{"compound": "bare Ru(0001)", "system": "RuO4 adsorbed on a full inhibitor layer of CF3COOH (bound by CF3COOH → C2O2F3* + ½ H2; 6.3 per nm²), 1.57 nm² cell, gas at 10 Pa", "method": "transition-state theory on rev-vdW-DF2//r²SCAN+rVV10", "remark": "not checked against measurements; it binds more strongly between the inhibitors; with estimated vibrations", "log10 of the equilibrium fractional coverage of the molecular (non-dissociated) precursor state at 250 °C, ignoring its reactions": -10.4}
{"compound": "amorphous Si3N4 with 4.3 NH2 and 4.3 NH per nm²", "system": "H2 adsorbed on a full inhibitor layer of benzenethiol (bound by PhSH + NH2* → C6H5S* + NH3; 3.4 per nm²), 1.16 nm² cell, gas at 10 Pa", "method": "transition-state theory on optB88-vdW//r²SCAN+rVV10", "remark": "r2SCAN+rVV10 missed its lab check on layers' densities and losses; one patch of a glass that a learned potential made; the slab has a lower form", "log10 of the equilibrium fractional coverage of the molecular (non-dissociated) precursor state at 250 °C, ignoring its reactions": -7.4}
{"compound": "amorphous SiO2 with 4.1 OH per nm²", "system": "(cyclopentadienyl)tris(dimethylamido)hafnium adsorbed on a full inhibitor layer of butyl(dimethylamino)dimethylsilane (bound by SiMe2(nBu)(NMe2) + H* → SiC6H15* + C2H7N; 2.1 per nm²), 1.45 nm² cell, gas at 10 Pa", "method": "transition-state theory on r²SCAN+rVV10", "remark": "not checked against measurements; one patch of a glass that a learned potential made; the slab has a lower form; with estimated vibrations", "log10 of the equilibrium fractional coverage of the molecular (non-dissociated) precursor state at 250 °C, ignoring its reactions": -8.8}
{"compound": "bare C54-phase TiSi2(001)", "system": "MoO2Cl2 adsorbed on a full inhibitor layer of trimethoxy(propyl)silane (bound by Si(nPr)(OMe)3 → SiC5H13O2* + CH3O*; 1.3 per nm²), less one molecule per cell,, at a gas pressure of 10 Pa, in a 1.57 nm² simulation cell", "method": "transition-state theory on optB88-vdW//r²SCAN+rVV10", "remark": "not checked against measurements; the slab has a lower form; with estimated vibrations", "log10 of the equilibrium fractional coverage of the molecular (non-dissociated) precursor state at 400 °C, ignoring its reactions": 0.0}